[DFT-r2SCAN] LaThIr₆B₄ (space group P6/mmm, no. 191) (remark: doubtful): ThIr₃B₂–LaIr₃B₂ mixing energy (P6/mmm endmembers as reference) = -3.346 meV/atom